Simulation summary

formula; space group; case; method; result
zinc-blende SnC; F-43m; -; SevenNet-0 (machine-learned potential); ΔHf 0.74 eV/atom
MoSTe; P63mc; -; DFT-HSE06; computed band gap 0.93 eV
TiSi2-type titanium digermanide (010); -; 13.0 Å thick film; PBE+rVV10L; work function Φ 4.58 eV
SiGe3N4O2; P1; -; SevenNet-0+D3(BJ) (machine-learned potential); ΔHf -0.92 eV/atom